Computed values

formula; symmetry; theory; result
ZrMoGe; Pnma; r2SCAN; "plasma frequency 3.0 eV; RMS Fermi speed 0.39 ×10⁶ m/s; Allen–Dynes logarithmically averaged phonon energy 20 meV; ħω̄_2 22 meV; λ⟨ω²⟩ 160 meV²; phonon energy at which the cumulative electron-phonon coupling λ(ω) reaches half its total 21 meV"
CaHg₂; P6/mmm; r2SCAN; "plasma frequency along the a axis 4.8 eV; ħω_p,c 6.0 eV"
Sc₂MgGe₂; P4/mbm; r2SCAN; "plasma frequency 2.8 eV; RMS Fermi speed 0.45 ×10⁶ m/s; N(EF) for both spins 0.27 per eV per atom; electron-phonon interaction constant λel-ph 0.19; transport electron-phonon coupling constant 0.21; energy below which phonons contribute 50% of the transport coupling constant λtr 23 meV"
CaZnGe; P6̄m2; r2SCAN; "plasma frequency 2.2 eV; RMS Fermi speed 0.36 ×10⁶ m/s; N(EF) for both spins 0.32 per eV per atom; electron-phonon interaction constant λel-ph 0.50; transport electron-phonon coupling constant 0.57; energy below which phonons contribute 50% of the transport coupling constant λtr 10 meV"
L12 LaSn3; Pm-3m; r2SCAN; "plasma frequency 7.2 eV; RMS Fermi speed 0.92 ×10⁶ m/s; Allen–Dynes logarithmically averaged phonon energy 7.7 meV; ħω̄_2 9.2 meV; λ⟨ω²⟩ 94 meV²; phonon energy at which the cumulative electron-phonon coupling λ(ω) reaches half its total 7.2 meV"
Sc₂ZrN₃; Immm; r2SCAN; "plasma frequency 5.6 eV; RMS Fermi speed 0.86 ×10⁶ m/s; N(EF) for both spins 0.19 per eV per atom; electron-phonon interaction constant λel-ph 0.35; transport electron-phonon coupling constant 0.42; energy below which phonons contribute 50% of the transport coupling constant λtr 56 meV"
NdNiGa; Pnma; r2SCAN; "plasma frequency 2.7 eV; RMS Fermi speed 0.31 ×10⁶ m/s; N(EF) for both spins 0.58 per eV per atom; electron-phonon interaction constant λel-ph 0.52; transport electron-phonon coupling constant 0.53; energy below which phonons contribute 50% of the transport coupling constant λtr 12 meV"
TmPtIn; P6̄2m; r2SCAN; "plasma frequency along the a axis 3.2 eV; ħω_p,c 5.3 eV"
TiW₃; P4/mmm; r2SCAN; "plasma frequency along the a axis 7.2 eV; ħω_p,c 7.2 eV"
Ba₂CuAu; Pmc2₁; PBEsol + spin-orbit coupling; "plasma frequency 2.2 eV; RMS Fermi speed 0.31 ×10⁶ m/s; Allen–Dynes logarithmically averaged phonon energy 7.3 meV; ħω̄_2 8.5 meV; λ⟨ω²⟩ 23 meV²; phonon energy at which the cumulative electron-phonon coupling λ(ω) reaches half its total 7.6 meV"
IrSb; P6₃/mmc; PBEsol + spin-orbit coupling; "plasma frequency along the a axis 6.2 eV; ħω_p,c 6.1 eV"
La3Mg3In8; Immm; r2SCAN; "plasma frequency 3.0 eV; RMS Fermi speed 0.51 ×10⁶ m/s; Allen–Dynes logarithmically averaged phonon energy 9.7 meV; ħω̄_2 13 meV; λ⟨ω²⟩ 56 meV²; phonon energy at which the cumulative electron-phonon coupling λ(ω) reaches half its total 9.7 meV"